Computed values

The reaction O-SiHMe(OEt)* + H2O → O-SiHMe(OH)* + EtOH (co-reactant's ligand exchange; following O-H* + SiHMe(OEt)2 → O-SiHMe(OEt)* + EtOH; the grafted Si is bonded to one O of the surface) on (101) face of α-cristobalite (SiO2) bearing 4.9 single silanols (≡Si–OH) per square nanometre (lateral cell size 1.63 nm²) was studied in transition-state theory on rev-vdW-DF2//r2SCAN+rVV10 (remark: r2SCAN+rVV10 missed its lab check on barriers; a higher saddle may lie on the way), where its log10 of the rate of crossing the barrier in s⁻¹ (from the gas at 1 Torr, per free site, 100 °C) equals -4.9, its log10 of the rate of crossing the barrier in s⁻¹ (from the gas at 1 Torr, per free site, 200 °C) equals -3.8, its log10 of the rate of crossing the barrier in s⁻¹ (from the gas at 1 Torr, per free site, 300 °C) equals -3.2, its log10 of the rate of crossing the barrier in s⁻¹ (from the gas at 1 Torr, per free site, 400 °C) equals -2.7, its log10 of the rate constant of crossing the barrier in s⁻¹ (from the adsorbed state, 100 °C) equals -2.6 and its log10 of the rate constant of crossing the barrier in s⁻¹ (from the adsorbed state, 200 °C) equals 0.3.
The etch step (*Ge)2GeF2 + H2O(g) → (*Ge)GeF2(OH) + *GeH (H2O breaking the Ge-Ge back bond; once the site has reacted with 1 F2) on fluorine-passivated Ge(100)-2×1 surface with one fluorine atom on each dimer atom (1.28 nm² slab model) was studied in transition-state theory on HSE06-D3(BJ)//r2SCAN+rVV10 with a ωB97M-V cluster correction (remark: r2SCAN+rVV10 missed its lab check on barriers), where its log10 of the rate of crossing the barrier in s⁻¹ (from the gas at 1 Torr, per free site, 250 °C) equals -6.6, its log10 of the rate of crossing the barrier in s⁻¹ (from the gas at 1 Torr, per free site, 600 °C) equals -3.0, its log10 of the rate constant of crossing the barrier in s⁻¹ (from the adsorbed state, 25 °C) equals -13.6, its log10 of the rate constant of crossing the barrier in s⁻¹ (from the adsorbed state, 250 °C) equals -2.4 and its log10 of the rate constant of crossing the barrier in s⁻¹ (from the adsorbed state, 600 °C) equals 3.5.
Within transition-state theory on rev-vdW-DF2//r2SCAN+rVV10, the ligand transfer F* + AlCl(CH3)2 → CH3* + AlFCl(CH3), which hands CH3 to a top Si atom (originally bonded to 3 N and 1 F) on β-Si3N4(0001) with 6.0 F and 6.0 NH per nm² (1.50 nm² cell) (remark: r2SCAN+rVV10 missed its lab check on barriers; a higher saddle may lie on the way) is found to have a log10 of the rate of crossing the barrier in s⁻¹ (from the gas at 1 Torr, per free site, 150 °C) of -13.9, a log10 of the rate of crossing the barrier in s⁻¹ (from the gas at 1 Torr, per free site, 250 °C) of -11.5, a log10 of the rate of crossing the barrier in s⁻¹ (from the gas at 1 Torr, per free site, 350 °C) of -9.8, a log10 of the rate constant of crossing the barrier in s⁻¹ (from the adsorbed state, 150 °C) of -9.5, a log10 of the rate constant of crossing the barrier in s⁻¹ (from the adsorbed state, 250 °C) of -5.6 and a log10 of the rate constant of crossing the barrier in s⁻¹ (from the adsorbed state, 350 °C) of -2.9.